DFT results

formula  system  theory  remark  result
a rearranged form of bare monoclinic ZrO2(001), after adsorbing 8.4 HF per nm²  1.07 nm² cell  r2SCAN+rVV10  a rebuilt layer, which a real surface needn't reach; from a provisional projection  initial mean ICOHP of intact Zr–O backbonds, surface Zr later bonded to 2 added F -4.97 eV; mean ICOHP of the intact Zr–O back bonds after modification, for surface Zr bonded to 2 added F -3.97 eV
initially clean a-Al₂O₃ after O → 2 Br exchange at 2.7 O sites per nm²  lateral cell area of 1.11 nm²  r2SCAN+rVV10  a rebuilt layer, which a real surface needn't reach; from a provisional projection; one patch of a glass that a learned potential made  initial mean ICOHP of intact Al–O backbonds, surface Al later bonded to 1 added Br -5.80 eV; mean ICOHP of the intact Al–O back bonds after modification, for surface Al bonded to 1 added Br -5.48 eV
a rearranged form of α-cristobalite SiO2(101) with NH2, after adsorbing 2.5 HCl per nm²  1.63 nm² cell  r2SCAN+rVV10  from a provisional projection; the surface is metastable, as it has a lower form  initial mean ICOHP of intact Si–O backbonds, surface Si later bonded to 1 added Cl -8.91 eV; mean ICOHP of the intact Si–O back bonds after modification, for surface Si bonded to 1 added Cl -8.94 eV
anatase TiO₂(001) with 0.8 HF per nm² adsorbed on the clean surface  lateral cell area of 1.28 nm²  r2SCAN+rVV10  a rebuilt layer, which a real surface needn't reach; from a provisional projection; the starting surface has a lower form  initial mean ICOHP of intact Ti–O backbonds, surface Ti later bonded to 1 added F -4.56 eV; mean ICOHP of the intact Ti–O back bonds after modification, for surface Ti bonded to 1 added F -5.38 eV